Q: What does r2SCAN-D4//PBE0-D3(BJ) give for the gas-phase reaction cyclo[CH(CH2CH3)CH2CH2CH2CH2CH2] → cyclo[C(CH2CH3)CH2CH2CH2CH2CH] + H2 (remark: not checked against measurements)?
A: The reaction enthalpy at 298 K is 112.6 kJ/mol.

Task: estimate the CCSD(T)//ωB97X-D3(BJ) result for the gas-phase reaction MoCl5 + Si(OH)(OSiH3)3 → Mo(OH)Cl4 + SiCl(OSiH3)3 (second reactant: a molecular model of a lone silanol; surface modeled: silica) (remark: not checked against measurements).
Answer: reaction enthalpy at 298 K 11.0 kJ/mol

Q: What does r2SCAN-D4//PBE0-D3(BJ) give for the gas-phase reaction CHICO → CHCO + I?
A: The reaction enthalpy at 298 K is 209.8 kJ/mol.

Q: What does r2SCAN-D4//ωB97X-D3(BJ) give for the gas-phase silylation Pt(CH3)3Cp + SiH4 → Pt(SiH3)(CH3)3 + CpH (remark: not checked against measurements; a species has a lower, rearranged form)?
A: The reaction enthalpy at 298 K is 71.4 kJ/mol.